Simulation summary

At the r2SCAN+U level, tetragonal Tc₂OsCrSr₄O₁₂ (space group P4/m) shows a V/N of 12.1 Å^3/atom. According to r2SCAN+rVV10, monoclinic InEuBS₄ (space group Cc) has a magnetization M of 1.00 μ_B/atom. At the r2SCAN meta-GGA level, tetragonal Ga₄Zn₅Co₃ (space group P4/mmm) shows a magnetization M of 0.00 μ_B/atom. According to r2SCAN+U+rVV10, rhombohedral V₇O₆F₂ (space group R-3m) has an enthalpy of formation of -2.29 eV per atom. According to r2SCAN+rVV10, trigonal SrGeTeO₆ (space group P312) has an enthalpy of formation of -2.03 eV per atom. According to r2SCAN+rVV10, tetragonal BiTi₃ (space group P4/mmm) has an enthalpy of formation of -0.16 eV per atom. According to DFT (PBEsol), β-SbO₂ has a thermal pressure coefficient at 300 K (PBEsol) of 2.20 MPa/K. According to r2SCAN meta-GGA, monoclinic Co₄KO₈ (space group P2₁/c) has a mass per unit volume of 5.22 g/cm^3, a decomposition energy (negative if stable) of 187 meV/atom, an atomisation energy per atom of 4.44 eV per atom and a density of states at the Fermi energy of 0.29 per eV per atom. According to r2SCAN+rVV10, orthorhombic Ga₂SrSe₄ (space group Cccm) has an enthalpy of formation of -1.23 eV per atom. According to DFT (PBE), cubic CrEuO₃ (space group Pm-3m) has a bulk elastic modulus of 184 GPa. According to r2SCAN meta-GGA, Li2CuCrO4 (space group Imma) has a spin polarisation of the current along its most favourable direction of 0.0 %, a largest altermagnetic band splitting of 0.00 eV, an average altermagnetic spin splitting of 0.000 eV and an energy by which the lowest altermagnetic ordering is favored over its best non-AM competitor of -76.2 meV per magnetic atom. At the r2SCAN+D4 level, SbAs3TeS5 (space group P21) shows a calculated bandgap energy of 1.05 eV. At the r2SCAN+rVV10 level, monoclinic EuCO₃ (space group P2₁/m) shows an enthalpy of formation of -2.42 eV per atom. According to r2SCAN meta-GGA, SrBeO2 (space group I-42d) has an electronic part of the relative permittivity at the r²SCAN level of 3.51. According to HSE06 hybrid DFT, monoclinic ReCaN₃ (space group C2/c) has a calculated min. direct gap of 2.96 eV. According to DFT (PBE), trigonal ScFeSbO₆ (space group P-31c) has a magnetization M of 0.22 μ_B/atom. According to r2SCAN meta-GGA, monoclinic YSbO₄ (space group P2/c) has a shear modulus G of 71 GPa and a Young's modulus of 179 GPa. At the r2SCAN meta-GGA level, tetragonal Mn₂LaKO₆ (space group P4/mmm) shows a magnetization M of 0.00 μ_B/atom. At the DFT (PBE) level, orthorhombic Pd₄RhBaAs₃ (space group Cmcm) shows a magnetization M of 0.00 μ_B/atom. At the r2SCANh level, chalcopyrite AgGaS2 (space group I-42d) shows a calculated bandgap energy of 2.26 eV. Measurements on it find a band gap of 2.7 eV. According to r2SCAN+D3, Sc2ZrS5 (space group C2/m) has a V/N of 22.0 Å^3/atom. According to r2SCAN meta-GGA, monoclinic MoFeO₄ (space group C2/m) has a mass per unit volume of 5.63 g/cm^3, a decomposition energy (negative if stable) of 29 meV/atom and an atomisation energy per atom of 5.51 eV per atom. When MoFeO4 (β (MnMoO4 type, monoclinic), C2/m) is measured, the density is 4.368 g/cm³ (X-ray density). At the r2SCAN meta-GGA level, rhombohedral Nb₄Ta₃B₂C₆ (space group R-3m) shows a mass per unit volume of 10.36 g/cm^3, a decomposition energy (negative if stable) of -4 meV/atom, an atomisation energy per atom of 7.88 eV per atom and a density of states at the Fermi energy of 0.16 per eV per atom. At the r2SCAN meta-GGA level, tetragonal OsCaSi (space group P4/nmm) shows a bulk elastic modulus of 72 GPa.